First-principles data

crystal  case  method  remark  quadrupole coupling C_Q of ⁶⁷Zn [MHz]  field-gradient asymmetry η
a-InGaZnO4 at a low density of 4.75 g/cm³  Zn atom (bonded to 4 O; 3.66 Å from the defect) at interstitial H (charge -1; as a hydroxyl; nearest metals Ga at 2.5 Å, Zn at 2.7 Å, In at 2.8 Å, In at 3.1 Å and In at 3.1 Å)  r2SCAN meta-GGA  such values missed their lab check; a learned potential made the glass; metals trap two of the electrons, and in HSE06 such forms are almost never as stable as charge +1; includes a lasting rearrangement of the glass; the sign means little, as η is near 1  25.3  0.98